DFT results

| Formula | Space group | Case | Theory | Remark | Result |
|---|---|---|---|---|---|
| BaSr4Ca8 | No. 12 | - | HSE | doubtful: it includes the strain energy of another functional's geometry | formation energy from the elements 0.04 eV atom⁻¹ |
| V2GaC | P63/mmc | - | MVS | - | near-Fermi-level density of states (DOS, window half-width ≈ 0.4 eV) 0.530 states/eV per atom |
| VPt2S4Te2 | No. 2 | Te_{V}^{0}, 36 atoms/cell | PBEsol+DMFT | - | largest long-lived d-shell local moment in the paramagnetic state 2.053 μB; largest instantaneous d-shell magnetic moment 2.499 μB |
| silver nickelate | No. 12 | - | PBEsol+DMFT | - | largest long-lived d-shell local moment in the paramagnetic state 0.953 μB; largest instantaneous d-shell magnetic moment 1.429 μB; m*/m_band 3.859 |